Calculated properties

| Formula | Space group | System | Theory | Remark | Result |
|---|---|---|---|---|---|
| magnesium difluoride (MgF2) | P42/mnm, No. 136 | rutile type, tensile loading in the [001] direction, transverse and shear stresses relaxed | RPBE | - | true tensile stress at 1% strain 1.43 GPa; true tensile stress at 2.5% strain 3.44 GPa; true tensile stress at 5% strain 6.42 GPa; true tensile stress at 7.5% strain 9.01 GPa; true tensile stress at 10% strain 11.2 GPa; true tensile stress at 12.5% strain 13.0 GPa |
| SiO2 | P42/mnm | rutile-type structure, in tension along [100], other stresses relaxed | r²SCAN | - | true tensile stress at 1% strain 3.35 GPa; true tensile stress at 2.5% strain 8.28 GPa; true tensile stress at 5% strain 15.9 GPa; true tensile stress at 7.5% strain 22.7 GPa; true tensile stress at 10% strain 28.1 GPa |
| cadmium(II) selenide (CdSe) | P63mc, No. 186 | wurtzite-type, stretched along [10-10] with transverse and shear stresses relaxed to zero | r²SCAN | - | true tensile stress at 22.5% strain 2.73 GPa |
| hafnium metal (Hf) | P63/mmc, No. 194 | under [2-1-10] uniaxial tensile stress | PBEsol | - | true tensile stress at 1% strain 1.46 GPa; true tensile stress at 2.5% strain 3.33 GPa; true tensile stress at 3.8% strain 4.57 GPa; true tensile stress at 4.4% strain 4.99 GPa; true tensile stress at 5% strain 5.30 GPa; true tensile stress at 6% strain 5.34 GPa |
| PtSi | Pnma | MnP-type structure, axes b < a < c, in tension along [010], other stresses relaxed | PBEsol | in r2SCAN the structure is unstable, or nearly so, even before it's strained | true tensile stress at 1% strain 1.54 GPa; true tensile stress at 2.5% strain 3.91 GPa; true tensile stress at 5% strain 7.90 GPa; true tensile stress at 7.5% strain 11.8 GPa; true tensile stress at 10% strain 15.0 GPa; true tensile stress at 12.5% strain 17.1 GPa |
| Mo | Im-3m | ordered alloy with Hf on 1 of 16 Mo sites, neutral Mo15Hf cell of symmetry Pm-3m, in tension along [100], other stresses relaxed | RPBE | - | true tensile stress at 12.5% strain 25.2 GPa; true tensile stress at 15% strain 24.8 GPa; true tensile stress at 17.5% strain 23.4 GPa |
| niobium(III) nitride (NbN) | Fm-3m, No. 225 | under uniaxial strain perpendicular to (110), in-plane lattice parameters fixed | RPBE | in r2SCAN the structure is unstable, or nearly so, even before it's strained | true tensile stress at 18% strain 35.6 GPa; true tensile stress at 21% strain 38.2 GPa; true tensile stress at 24% strain 40.5 GPa; true tensile stress at 27% strain 42.3 GPa; true tensile stress at 30% strain 43.2 GPa; true tensile stress at 33% strain 43.4 GPa |
| niobium trialuminide (NbAl3) | I4/mmm, No. 139 | D0₂₂ structure, uniaxial strain normal to (110), lateral dimensions fixed | PBEsol | - | true tensile stress at 18% strain 26.6 GPa; true tensile stress at 21% strain 27.2 GPa; true tensile stress at 24% strain 27.2 GPa; true tensile stress at 27% strain 26.6 GPa |
| vanadium(III) nitride (VN) | Fm-3m, No. 225 | under [110] uniaxial tensile stress | r²SCAN | in r2SCAN the structure is unstable, or nearly so, even before it's strained | true tensile stress at 30% strain 54.7 GPa; true tensile stress at 32.5% strain 56.0 GPa; true tensile stress at 35% strain 57.0 GPa; true tensile stress at 37.5% strain 57.3 GPa; true tensile stress at 40% strain 57.5 GPa; true tensile stress at 42.5% strain 57.2 GPa |